DFT results

La-Y-Sc compound La2Y9Sc in P4/mmm; DFT (r2SCAN); number of electrons in occupied 3d states per Sc atom: 1.7; Sc 3d-band center vs. EF (occupied states): -0.71 eV
strontium aluminum silicide (Sr3Al2Si4) in C2/m; DFT (r2SCAN); plasma energy: 0.89 eV; RMS Fermi velocity: 3.76 ×10⁵ m/s; λ × ρ0: 252 ×10⁻¹⁶ Ω m²; ωp,min: 0.56 eV; max. plasma freq.: 1.17 eV; ρ0λ along the best axis: 170 ×10⁻¹⁶ Ω m²
iron zinc antimonide (Fe3ZnSb8) in P2/m; DFT (r2SCAN); N_3d(EF) of Fe in states/(eV·Fe atom): 0.60; N_3d(EF) of Zn in states/(eV·Zn atom): 0.019; N_5s(EF) of Sb in states/(eV·Sb atom): 0.021; N_5p(EF) of Sb in states/(eV·Sb atom): 0.22
La-Ru compound LaRu in P6_3/mmc; DFT (r2SCAN); N_5d(EF) of La in states/(eV·La atom): 0.32; N_4f(EF) of La in states/(eV·La atom): 0.045; N_4d(EF) of Ru in states/(eV·Ru atom): 0.42